Calculated properties

hybrid DFT (HSE06) predicts that 4H-SiC (space group P6₃mc) (-1.6% [0001] uniaxial strain) has a calculated Eg (direct) of 4.574 eV. Experiment gives unstrained SiC (3C, F-43m) a smallest direct gap of 6.0 eV (298 K).